{"formula": "a-InGaZnO4 cooled at a rate of 270 × 10¹² K/s", "case": "O atom (bonded to 1 In, 1 Ga and 1 Zn; 3.80 Å from the defect) at an O vacancy holding one H (charge +1; as H on metal; the missing O was bonded to 2 In, 1 Ga and 1 Zn; nearest metals In at 2.0 Å, Zn at 2.2 Å, In at 2.8 Å, Ga at 3.3 Å and Ga at 3.5 Å)", "xc": "LAK on r2SCAN geometries", "remark": "such values missed their lab check; a learned potential made the glass; includes a lasting rearrangement of the glass", "oxygen-17 quadrupolar coupling C_Q [MHz]": 3.23}